{"compound": "SnZnCrSe4", "space_group": "Imma", "system": "Sb-for-Sn substitution (Sb_Sn), 1 in every 4 substituted", "method": "HSE06", "remark": "doubtful: the cells may be in different spin or electronic states, so their differences needn't come from the stated change", "mean density of states in a window of roughly ±0.4 eV centred on EF [states/eV per atom]": 0.188, "spin polarization around the Fermi energy [%]": 43.09, "total spin magnetic moment of the cell [Bohr magnetons]": 13.16, "largest local magnetic moment (spin contribution) [Bohr magnetons]": 3.430}